Computed values

| Crystal | Case | Method | Remark | Result |
|---|---|---|---|---|
| Na + Os system (two neutral atoms in free space) | lowest electronic state found, relative to the separated-atom limit | scalar-relativistic CCSD(T) | not checked against measurements; lacks spin-orbit coupling, which matters here | interaction energy (1.5 Å apart) 11.55 eV; interaction energy (1.6 Å apart) 7.944 eV; interaction energy (1.8 Å apart) 3.178 eV; interaction energy (2 Å apart) 0.821 eV; interaction energy (2.2 Å apart) -0.364 eV; interaction energy (2.4 Å apart) -0.918 eV |
| Re + Hg system (two neutral atoms in free space) | lowest electronic state found, relative to the separated-atom limit | scalar-relativistic LDA | not checked against measurements; lacks spin-orbit coupling, which matters here | interaction energy (2 Å apart) 4.272 eV; interaction energy (2.2 Å apart) 1.304 eV; interaction energy (2.4 Å apart) 0.093 eV; interaction energy (2.6 Å apart) -0.342 eV; interaction energy (2.8 Å apart) -0.452 eV |
| an isolated pair of neutral Kr and I atoms | lowest electronic state found, relative to the separate atoms | scalar-relativistic Hartree-Fock | not checked against measurements | interaction energy (1.3 Å apart) 85.01 eV; interaction energy (1.4 Å apart) 60.17 eV; interaction energy (1.5 Å apart) 42.86 eV; interaction energy (1.6 Å apart) 30.90 eV; interaction energy (1.8 Å apart) 16.86 eV; interaction energy (2 Å apart) 9.297 eV |
| Fe + Cu system (two neutral atoms in free space) | lowest electronic state found, relative to the separated-atom limit | scalar-relativistic CCSD(T) | not checked against measurements | interaction energy (1.3 Å apart) 19.23 eV; interaction energy (1.4 Å apart) 11.82 eV; interaction energy (1.5 Å apart) 7.178 eV; interaction energy (1.6 Å apart) 4.200 eV; interaction energy (1.8 Å apart) 0.978 eV; interaction energy (2 Å apart) -0.393 eV |